Cu2MnSiS4 in Pmn21
functional: DFT-PBE
m$_{e}$*: 1.42 m_0

Ca2SnGe in Amm2, (010) surface, 7.0 Å film
functional: DFT-r2SCAN
theoretical bandgap: 0.00 eV

VSnO4 in I41md
functional: PW91
magnetic moment per atom: 0.17 μB/atom

Bi$_{2}$InSbS$_{2}$Te$_{4}$, Pb replacing Bi (PbBi) (site 2 of 2) in a sheet, substituted fraction x = 1/4
functional: DFT-r2SCAN
substitution energy E$_{sub}$: 0.36 eV

Al2PAs in Pmn21, (100) surface, 9.9 Å film
functional: HSEsol
EA: 4.57 eV

tetragonal perovskite PbTiO$_{3}$
functional: DFT-HSE06
theoretical largest eigenvalue gap in the neighborhood of the Fermi level: 2.955 eV
theoretical energy of the lowest unoccupied state relative to the highest occupied state: 2.955 eV

(11$\bar{2}$0) trigonal WAlN$_{2}$ surface in P3m1, d$_{slab}$ = 7.5 Å
functional: PET-OMat-S (machine-learned potential)
surface energy σ: 1.55 J m⁻²

orthorhombic FeCo$_{2}$NiB$_{2}$ in Fmm2
functional: optB86b-vdW
remark: doubtful: it includes the strain energy of another functional's geometry
ΔE$_{f}$: -0.25 eV/atom

triclinic Cd$_{8}$ZnHg$_{3}$S$_{2}$Se$_{10}$ in P1
functional: PET-OMat-S+D3(BJ) (machine-learned potential)
polycrystalline transverse sound velocity: 1.552 km s⁻¹
θ$_{D}$^el: 172.0 K

orthorhombic MnS in Cmc2$_{1}$
functional: LDA+U
largest on-site spin moment: 4.392 μB
measured: MnS (α, Fm-3m): ordered moment = 5 μB (for Mn, low temperature, neutron diffraction)

(111) cubic Cs$_{2}$SnI$_{6}$ surface in Fm$\bar{3}$m, d$_{slab}$ = 7.0 Å
functional: MACE-MPA-0 (machine-learned potential)
surface energy σ: 0.04 J m⁻²

ordered Ga$_{0.5}$Al$_{0.5}$As, (11$\bar{2}$0)-oriented film, t$_{film}$ ≈ 10 Å, surface ∥ parent {110}_cubic
functional: PBE0@PBE
IP: 5.87 eV

monoclinic ordered MgGe$_{0.5}$Si$_{0.5}$N$_{2}$ in P2$_{1}$, neutral Mg vacancy (VMg) (site 2 of 2), 32-atom supercell, referenced to the pure elements
functional: PBEsol+D3(BJ)
remark: doubtful: it includes the strain energy of another functional's geometry
defect formation enthalpy ΔH$_{f}$: 7.05 eV

(100) orthorhombic WFeCo$_{2}$P$_{2}$ surface in Pmn2$_{1}$, d$_{slab}$ = 3.6 Å
functional: MACE-MPA-0 (machine-learned potential)
surface energy σ: 2.17 J m⁻²

GeSiO4 in Cmmm, (010) surface, 6.1 Å film
functional: PBE+D3
IP: 7.92 eV

(010) monoclinic PdNiSi$_{2}$ surface in P2$_{1}$/m, d$_{slab}$ = 10.1 Å
functional: DFT (LDA)
density of states within about 0.2 eV of the Fermi energy: 0.362 states/eV per atom

orthorhombic LaPd$_{2}$P$_{2}$ in Fmmm
functional: SevenNet-0 (machine-learned potential)
mean atomic volume: 17.9 Å^3/atom

NiTe, (10$\bar{1}$0)-oriented film, film thickness ~14 Å
functional: DFT (LDA)
vacuum work function: 4.75 eV

AlNbTe4 in P2/m, sheet, 2 layers
functional: SCAN
remark: doubtful
density of states within about 0.2 eV of the Fermi energy: 0.271 states/eV per atom

(110) tetragonal YSc$_{4}$N$_{5}$ surface in I4/m, d$_{slab}$ = 10.2 Å
functional: LAK
remark: doubtful: it includes the strain energy of another functional's geometry
surface energy σ: 1.98 J m⁻²

(110) zinc-blende GaAs surface in F$\bar{4}$3m, d$_{slab}$ = 6.0 Å
functional: DFT-HSE06
EA: 4.59 eV
measured: electron affinity = 4.05 eV (single crystal, (110) face, cleaved surface)

Sc5AlN6 in C2/m, (100) surface, 6.7 Å film
functional: DFT-PBE
mean NN distance: 2.145 Å
z$_{max}$ − z$_{min}$ of the slab's atomic positions: 4.356 Å
min. internuclear distance: 2.107 Å

tetragonal Li$_{2}$GaPTe in P4/mmm
functional: DFT-PBE
density of states within about 0.4 eV of the Fermi energy: 0.241 states/eV per atom

hexagonal MoTaTe$_{4}$ in P$\bar{6}$m2, Cr replacing Mo (CrMo), substituted fraction x = 1/4
functional: r2SCAN+rVV10
remark: doubtful: the cells may differ in a second way, such as a distortion that only some of them made, so their differences needn't come from the stated change
density of states within about 0.4 eV of the Fermi energy: 0.389 states/eV per atom

YCoC2 in Amm2, (010) surface, 4.5 Å film
functional: revPBE
theoretical bandgap: 0.00 eV

(11$\bar{2}$0) hexagonal Co$_{2}$PBr surface in P$\bar{6}$m2, d$_{slab}$ = 9.6 Å
functional: MACE-MPA-0 (machine-learned potential)
surface energy σ: 0.36 J m⁻²

2H-TaS2 in P63/mmc, sheet, 2 layers
functional: LDA (VWN)
density of states within about 0.2 eV of the Fermi energy: 0.747 states/eV per atom

GeBiSbTe4 in R3m, sheet, 1 layer
functional: DFT-r2SCAN
remark: doubtful
EA: 4.75 eV

(11$\bar{2}$0) trigonal Ga$_{2}$AlPAs$_{2}$ surface in P3m1, d$_{slab}$ = 8.0 Å
functional: PBE+D3(BJ)
remark: doubtful: it includes the strain energy of another functional's geometry
surface energy σ: 0.91 J m⁻²

CdI2-type FeBr$_{2}$, Ag replacing Fe (AgFe), 11.1% Ag substitution
functional: rev-vdW-DF2
total magnetic moment per cell: 33 μB
largest on-site spin moment: 3.502 μB

Sc2AlN3 in P-3m1, O substituting for N (next to 3 Al and 3 Sc), 1 in 12
functional: DFT-PBEsol
a-axis lattice constant: 3.068 Å
unit cell dimension c: 7.510 Å
avg. dopant–NN distance (6 neighbors): 2.204 Å
ΔV$_{atom}$/V$_{atom}$: -0.351 %

monoclinic WCrB$_{8}$ in C2/m, neutral B vacancy (VB) (site 2 of 4), simulation box of 30 atoms
functional: DFT-PBEsol
density of states within about 0.4 eV of the Fermi energy: 0.245 states/eV per atom